SiZrCN (R3m, #160), lattice parameters set to AlZrCN values; LDA; electronic density of states near the Fermi level (within about 0.2 eV): 0.344 states/eV per atom; average v$_{F}$: 4.966 10⁵ m/s
magnesium zinc selenide Mg$_{4}$ZnSe$_{5}$ (R-3m, #166); LAK; theoretical VBM–CBM gap: 1.70 eV
Zr$_{2}$V$_{3}$Ir intermetallic (R-3m, #166); vdW-DF-cx; electronic density of states near the Fermi level (within about 0.2 eV): 0.684 states/eV per atom
WPd$_{4}$ intermetallic (I4/m, #87); MACE-MPA-0 (machine-learned potential); G$_{H}$: 84.99 GPa; VRH Young's modulus: 225.0 GPa; c$_{11}$: 296.4 GPa; c$_{12}$: 148.9 GPa; c$_{13}$: 187.2 GPa; c$_{33}$: 278.4 GPa
TaLiNaCsS$_{4}$ (I-4, #82); HSE06; theoretical lowest direct bandgap: 3.585 eV
RbNa$_{2}$AgSO (Pmn2$_{1}$); r2SCAN (remark: doubtful); hole conductivity effective mass (directional harmonic mean): 2.282 m₀
yttrium scandium indium nitride Y$_{2}$ScInN$_{4}$ (Pmmm, #47); PBEsol; isotropic aggregate V$_{S}$: 4.390 km/s; Debye temperature (elastic): 612.4 K
magnesium cadmium mercury telluride MgCd$_{3}$Hg$_{2}$Te$_{6}$ (P3m1, #156), uniaxially strained by +3.6% along [1-100]; HSE06; theoretical lowest direct bandgap: 0.748 eV
Sb3GaS4Te2 (Cm), on the lattice of In3GaS4Te2; HISS (remark: doubtful); theoretical VBM–CBM gap: 0.36 eV
MgPb4Se5 (R3m); LDA (remark: doubtful: it includes the strain energy of another functional's geometry); formation energy: -0.43 eV atom⁻¹
Cs2LiAlCl6 (P-3m1); r2SCAN; static ε$_{r}$: 6.7
In$_{2}$AgSbTe$_{2}$ (I-4m2, #119); PET-OMAD-S (machine-learned potential); G$_{H}$: 16.50 GPa; VRH Young's modulus: 43.31 GPa; c$_{11}$: 64.75 GPa; c$_{12}$: 19.18 GPa; c$_{13}$: 31.49 GPa; c$_{33}$: 52.82 GPa
Be$_{4}$PbSSe$_{4}$ (I-4m2, #119); r2SCAN; lowest zone-center optical phonon frequency (negative if imaginary): 10.26 cm⁻¹
CdHg2Cu2Te5 (R3m); LDA; theoretical VBM–CBM gap: 0.00 eV
cadmium indium tin nitride CdIn$_{2}$SnN$_{4}$ (I-42m, #121); PET-OMat-S (machine-learned potential); incompressibility: 117 GPa
potassium sodium niobium oxide K$_{2}$NaNbO$_{4}$ (I-4, #82); PBEsol; CBM effective mass: 0.64 m₀